DFT results

DFT-PBEsol gives the band of the bend of OH bonded to Zr (mixed with the motion of the slab's own bonds; torsion of OH bonded to Si; one mode per cell) at the reacting site before the step Zr-O-H* + HfCl4 → Zr-O-HfCl3* + HCl (earlier: ZrCl4 binds at O-H and loses Cl as HCl, then H2O replaces the grafted group's Cl with OH, releasing HCl (three times)) on (101)-oriented alpha-cristobalite SiO$_{2}$ with 4.9 Q3 Si-OH surface sites per nm² (in-plane cell area of 1.6 nm²) (remark: not checked against measurements; less sure, as it couples to atoms that were held; rough, from few k-points) an infrared intensity (per cell, summed over both in-plane directions) of 850 km/mol.